DFT results

TaW2Mo (P4/mmm) was studied in GGA-PBEsol, where its density of states within about 0.4 eV of the Fermi energy equals 0.432 states/eV per atom.
NiAs-type ScTe was studied in HSE06 hybrid DFT, where its density of states within about 0.4 eV of the Fermi energy equals 0.518 states/eV per atom.
Within HSE06 hybrid DFT, SnZn₈Au₆ (R-3, no. 148) is found to have a density of states within about 0.4 eV of the Fermi energy of 0.220 states/eV per atom.
A neutral calcium vacancy defect (6-fold site) in Pd₂Ca₃ (P4/mbm, no. 127) (30-atom cell) was studied in r2SCAN+SOC, where its density of states within about 0.4 eV of the Fermi energy equals 0.449 states/eV per atom.
Within GGA-PBEsol, neutral calcium on the gallium site in GaIn₆Ca (P4/mmm, no. 123) (32-atom cell) is found to have a density of states within about 0.4 eV of the Fermi energy of 0.446 states/eV per atom.
Bi₃In₃Zr₁₀ (P-62m, no. 189) was studied in GGA-PBEsol, where its density of states within about 0.4 eV of the Fermi energy equals 0.710 states/eV per atom.
Substitutional bismuth on the iron site in Fe₃Ge (Pm-3m, no. 221) (4.17% Bi) was studied in DFT-LDA, where its density of states within about 0.4 eV of the Fermi energy equals 0.878 states/eV per atom, its spin polarization near the Fermi level equals -35.13 %, its total magnetic moment per cell equals 56.42 μ_B and its maximum site-projected spin moment equals 2.588 μ_B.
Sb substituting for Ge (site 2 of 3) in SnGe3Si10 (R3m) (1 in 9) was studied in GGA-PBEsol, where its density of states within about 0.4 eV of the Fermi energy equals 0.170 states/eV per atom.
A neutral oxygen vacancy defect (next to 1 Ta and 1 Ti) in TiTa₂Sr₃O₉ (P-3m1, no. 164) (30-atom cell) was studied in TM, where its density of states within about 0.4 eV of the Fermi energy equals 0.306 states/eV per atom.
Ru₂Mn₄Nb₅Hf (I4mm, no. 107) (far pair) was studied in BEEF-vdW, where its density of states within about 0.4 eV of the Fermi energy equals 0.616 states/eV per atom.
Bi substituting for Ru in Ru2Al3 (I4/mmm) (1 in 10) was studied in r2SCAN meta-GGA (remark: doubtful: the average over energy may be far from the value at the Fermi level itself, and can even change the other way), where its density of states within about 0.4 eV of the Fermi energy equals 0.281 states/eV per atom.
Pd4Ge (Cmmm) was studied in r2SCAN meta-GGA, where its density of states within about 0.4 eV of the Fermi energy equals 0.437 states/eV per atom.
Within r2SCAN+SOC, AlW₂Ti₂C₃ (P-6m2, no. 187) is found to have a density of states within about 0.4 eV of the Fermi energy of 0.495 states/eV per atom.
Within HSE06 hybrid DFT, substitutional zinc on the silicon site (site 3 of 3) in ordered PdGe₀.₂₅Si₀.₇₅ (Pm, no. 6) (1 in 12) is found to have a density of states within about 0.4 eV of the Fermi energy of 0.210 states/eV per atom.
Within DFT-LDA, substitutional gallium on the lead site in PbO₂ (Pnma, no. 62) (1 in 8) is found to have a density of states within about 0.4 eV of the Fermi energy of 0.684 states/eV per atom.
A neutral barium vacancy defect in IrBa₂O₆ (Fm-3m, no. 225) (72-atom cell) was studied in r2SCAN+SOC, where its density of states within about 0.4 eV of the Fermi energy equals 0.497 states/eV per atom.
Within GGA-PBEsol, a neutral He interstitial in Hf2FeSi2 (C2/m) (30-atom cell) is found to have a density of states within about 0.4 eV of the Fermi energy of 0.552 states/eV per atom.
Within GGA-PBEsol, Mg substituting for In in InGa3 (P4mm) (1 in 8) (remark: doubtful) is found to have a density of states within about 0.4 eV of the Fermi energy of 0.389 states/eV per atom.
Within HSE06 hybrid DFT, C substituting for N (site 4 of 4) in Ti5Ta3N4 (P4mm) (1 in 16) (remark: doubtful: the cells may differ in a second way, such as a distortion that only some of them made, so their differences needn't come from the stated change) is found to have a density of states within about 0.4 eV of the Fermi energy of 0.356 states/eV per atom.
Within HSE12s, a neutral niobium vacancy defect in Ru₂VNb (P4/mmm, no. 123) (32-atom cell) is found to have a density of states within about 0.4 eV of the Fermi energy of 0.581 states/eV per atom.
Within v2-sregTM, substitutional aluminum on the boron site in Ir₂SrB₂ (Fddd, no. 70) (1 in 12) is found to have a density of states within about 0.4 eV of the Fermi energy of 0.199 states/eV per atom.
Within DFT-LDA, substitutional lithium on the germanium site in A15 Nb₃Ge (Pm-3n, no. 223) (1 in 8) is found to have a density of states within about 0.4 eV of the Fermi energy of 1.145 states/eV per atom.
A neutral aluminum vacancy defect in AlGaNi₂Co₂Ti₂ (P-4m2, no. 115) (32-atom cell) was studied in r2SCAN meta-GGA, where its density of states within about 0.4 eV of the Fermi energy equals 0.345 states/eV per atom, its spin polarization near the Fermi level equals 57.43 %, its total magnetic moment per cell equals 13 μ_B and its maximum site-projected spin moment equals 1.371 μ_B.
Zn substituting for Nb in WC-type NbN (P-6m2) (25% Zn) was studied in revTPSS, where its density of states within about 0.4 eV of the Fermi energy equals 0.447 states/eV per atom.
Hf₄P₃O (Cmmm, no. 65) was studied in GGA-PBEsol, where its density of states within about 0.4 eV of the Fermi energy equals 0.485 states/eV per atom.
Na substituting for Zr in Zr2Cu2GeSiP2 (P-4m2) (1 in 8) was studied in HSE06 hybrid DFT, where its density of states within about 0.4 eV of the Fermi energy equals 0.182 states/eV per atom.
In₃TiMg₂S₈ (R-3m, no. 166) was studied in HSEsol, where its density of states within about 0.4 eV of the Fermi energy equals 0.001 states/eV per atom and its maximum site-projected spin moment equals 0.855 μ_B.
SiC (Imm2) was studied in GGA-PBEsol, where its density of states within about 0.4 eV of the Fermi energy equals 0.210 states/eV per atom.
Within BEEF-vdW, Zr4RuN2 (Cmcm) is found to have a density of states within about 0.4 eV of the Fermi energy of 0.514 states/eV per atom.
Within GGA-PBEsol, a neutral oxygen vacancy defect in CuCeOS (P4/nmm, no. 129) (32-atom cell) is found to have a density of states within about 0.4 eV of the Fermi energy of 1.755 states/eV per atom, a spin polarization near the Fermi level of 72.39 %, a total magnetic moment per cell of 7.935 μ_B and a maximum site-projected spin moment of 0.788 μ_B.
P substituting for C (site 2 of 2) in Si4C3Ge (Pmm2) (1 in 12) was studied in GGA-PBEsol, where its density of states within about 0.4 eV of the Fermi energy equals 0.158 states/eV per atom.
Within OFR2, VTiGe (P4/nmm, no. 129) is found to have a density of states within about 0.4 eV of the Fermi energy of 0.606 states/eV per atom.